Simulation summary

YLaN2 (P4/mmm, No. 123) / DFT (LDA) (remark: doubtful: it includes the strain energy of another functional's geometry) / energy of mixing from LaN and YN in the Fm-3m structure: 91.75 meV/atom